First-principles data

GaScO3 (space group R-3, #148); MACE-MPA-0+D3(BJ) (machine-learned potential); E_form: -2.9 eV atom⁻¹
Mn2Co3Ni3 (space group P-4m2, #115); vdW-DF-cx (remark: doubtful); E_form: 0.0 eV atom⁻¹
alpha-MgCl2 (space group R-3m), sheet, 1 layer; PBE+D3(BJ); E_form: -2.0 eV atom⁻¹
Fe2AsI (space group P-6m2); DFT (PBEsol); E_form: 0.2 eV atom⁻¹
TiSnSe4 (space group Imma, #74); SevenNet-0 (machine-learned potential); E_form: -0.8 eV atom⁻¹
In3AlGa2N6 (space group P31m, #157); PET-OMat-S (machine-learned potential); E_form: -0.3 eV atom⁻¹
InAlAsP (space group Pmn21, #31); DFT (PBE); E_form: -0.4 eV atom⁻¹
cesium hexafluorogermanate (space group Fm-3m, #225); DFT (PBE); E_form: -2.8 eV atom⁻¹
ScVTe10 (space group Amm2, #38), 2D sheet, 1 layer; PBE+D3(BJ); E_form: -0.2 eV atom⁻¹
MoSeTe (space group P63mc, #186); r²SCAN+rVV10; E_form: -0.5 eV atom⁻¹
rutile TiO2 (space group P42/mnm); DFT (PBEsol) (remark: doubtful: it includes the strain energy of another functional's geometry); E_form: -3.1 eV atom⁻¹ [observed: formation enthalpy = -945 kJ/mol (rutile, 298 K)]
Sb2TaNbS8, 2D sheet; DFT (PBE); E_form: -0.6 eV atom⁻¹
beta-germanium(IV) nitride; DFT (PBE) (remark: doubtful: it includes the strain energy of another functional's geometry); E_form: 0.0 eV atom⁻¹ [observed: Ge3N4 (phase not stated): formation enthalpy = -0.0917 eV/atom (298 K)]
NaCrSe2 (space group R-3m, #166); DFT-LDA (remark: doubtful: it includes the strain energy of another functional's geometry); E_form: -0.8 eV atom⁻¹
InGa2N3 (space group P63/mcm); r²SCAN+rVV10 (remark: doubtful: it includes the strain energy of another functional's geometry); E_form: -0.1 eV atom⁻¹
Sn2SSe2Te (space group Pm); r²SCAN+D3(BJ); E_form: -0.4 eV atom⁻¹
InAl3As4 (space group I4/mmm, #139); DFT (PBEsol); E_form: -0.2 eV atom⁻¹
Ga4B2Sb5P (space group P1, #1); DFT (r2SCAN) (remark: doubtful: it includes the strain energy of another functional's geometry); E_form: 0.0 eV atom⁻¹
Li2Au5 (space group C2/m, #12); revPBE+D3(BJ) (remark: doubtful: it includes the strain energy of another functional's geometry); E_form: -0.3 eV atom⁻¹
TiGeO4 (space group Immm, #71); DFT-LDA; E_form: -2.6 eV atom⁻¹
alpha-germanium monoselenide, 2D sheet, 1 layer; DFT-LDA; E_form: -0.1 eV atom⁻¹
GaTeCl (space group Pnnm, #58); PBE+D3(BJ); E_form: -0.8 eV atom⁻¹
Hf3TiSe8 (space group C2/m, #12), 2D sheet, 1 layer; r²SCAN+SOC (remark: doubtful: it includes the strain energy of another functional's geometry); E_form: -1.5 eV atom⁻¹
In3GaAlPAs4 (space group Cm); DFT-LDA (remark: doubtful: it includes the strain energy of another functional's geometry); E_form: -0.3 eV atom⁻¹